PbMgCl6 in R3, rhombohedral | r2SCAN+rVV10 | formation energy -1.40 eV per atom
Y2HfS5 in Pnma | r2SCAN meta-GGA | net magnetization 0.00 μB/atom
Si: the Si(001) surface with 1 C, 1 Si, 1 Sn and 2 H added, structure 3de4c7 | Our DFT code (PBEsol) | energy relative to the starting structure -2.56 eV
Ca2P2Se6 in R-3 | r2SCAN meta-GGA | volumetric mass density 3.62 g/cc | decomposition energy ΔEd (compound minus competing phases) 33 meV atom⁻¹ | energy of cohesion 3.63 eV per atom
Ba2Ag2O3 in C2/m, monoclinic | PBEsol with ACBN0's U's | calculated energy gap Eg at the ACBN0 level 2.72 eV
half-Heusler ScPtSb | r2SCAN meta-GGA | formation energy -1.31 eV per atom
Ru: the Ru(0001) surface with 2 C and 2 O added, structure 14e4fd | Our DFT code (PBEsol) | energy relative to the starting structure 0.22 eV
SnS, doped with 10^19.7 cm⁻³ Na, grown at 400 °C with anion share 1 | HSE (33% exact exchange) defect energies in mass action | base-10 logarithm of the hole concentration per cm³ 19.70 | log₁₀(compensating charge density/cm⁻³) 15.59 | supersaturation in energy terms 0.0750 eV
YNi4Cu in P6/mmm, hexagonal, (0001) surface | RPBE | RPBE molecular adsorption energy of N2 -0.31 eV
copper (111) facet at a temperature of 400 °C, a pressure of 100 Pa and a strain of +1.5% | Our DFT code (PBE) | minimum energy change for swapping with a second-layer atom 0.00 eV | Ea(O + H) 1.14 eV | decimal logarithm of the time required for cleaning, in s -2.35
LiPt in Pm-3m, cubic, (310) surface | DFT (PBE) | vacuum work function 3.61 eV
MoSiB in Cmcm | DFT (PBE) | calculated E_gap 0.00 eV
YBi2O4I in P4/mmm, (001) surface | band alignment in G0W0 (on r2SCAN's bands) | ionization energy (G0W0) 7.83 eV | depth of the G0W0 conduction band minimum below the vacuum level at the most stable surface 5.09 eV
BaAuBi in P-6m2, hexagonal, (11-22) surface | r2SCAN+rVV10 | E_surf 0.61 J/m^2
Cs2Sn2O3 in I213 | HSE06 hybrid DFT | calculated direct gap Eg^dir 2.21 eV
ZnS in P4/nmm, tetragonal | r2SCAN+rVV10 | volumetric mass density 4.20 g/cc | decomposition energy ΔEd (compound minus competing phases) 266 meV atom⁻¹ | energy of cohesion 3.09 eV per atom; vs lab value: ZnS (phase not stated): density = 4.09 g/cm³ (298 K, CVD), cohesive energy = 145 kcal/mol (thermochemical cycle)
CaLa3AlSi5 in Amm2 | r2SCAN meta-GGA | mean atomic volume 23.4 A^3/atom
InP containing 10^17 Mg atoms/cm³, grown at 600 °C and anion richness 0.7 (0 = anion-poor, 1 = anion-rich) | Our DFT code (r2SCAN) (remark: an upper limit) | log₁₀(compensating charge density/cm⁻³) 12
Bi2SiO5 in Cmc21, orthorhombic | r2SCAN meta-GGA | EST (hole) 0.32 eV | self-trapped hole level depth 1.11 eV
Tl7Sm6GaSe14 in R-3, rhombohedral | r2SCAN+rVV10 | mean atomic volume 29.0 A^3/atom
Pd13Tl3 in P4/mmm, tetragonal, hydrogen interstitial defect (H_i) | r2SCAN meta-GGA | binding energy Eb of one inserted H atom 0.48 eV | volume change on inserting one H atom 2.3 Å³ | net cell magnetic moment change ΔM for one added H atom 0.31 μ_B
NV⁻ in diamond at (−0.28, −0.28, +0.14)% strain | ΔSCF r2SCAN | ZPL energy 1.896 eV
chalcopyrite BeSiN2 | r2SCAN meta-GGA | ε_elec from r2SCAN 4.29
GeO2 doped to 10^19.8 cm⁻³ with aluminum, grown at 900 °C in 10^0 bar of hydrogen with the anion chemical potential a fraction 1 of the way from the anion-poor to the anion-rich limit, and subsequently annealed at 650 °C | VASP (PBEsol) (remark: hydrogen from H2 or its compound with the anion, whichever gives it the lower chemical potential) | EA − EV 0.112 eV